Calculated properties

r2SCAN predicts that Sc4Ir3Zn in I4/mmm has an average QTAIM charge of Sc of 1.60 e, an average QTAIM charge of Ir of -1.92 e and an average QTAIM charge of Zn of -0.64 e.
r2SCAN predicts that calcium rhodium iridium boride (Ca$_{2}$Rh$_{3}$Ir$_{2}$B$_{4}$) in Fmmm, no. 69 has an average QTAIM charge of Ca of 1.43 e, an average QTAIM charge of Rh of -0.40 e, an average QTAIM charge of Ir of -0.83 e and an average QTAIM charge of B of 0.00 e.
r2SCAN predicts that DyPdBi intermetallic in F$\bar{4}$3m, no. 216 has an average QTAIM charge of Dy of 1.62 e, an average QTAIM charge of Pd of -1.05 e and an average QTAIM charge of Bi of -0.57 e.
r2SCAN gives barium zirconium nitride (BaZr$_{2}$N$_{3}$) in Immm, no. 71 an average QTAIM charge of Ba of 1.26 e, an average QTAIM charge of Zr of 2.12 e and an average QTAIM charge of N of -1.83 e.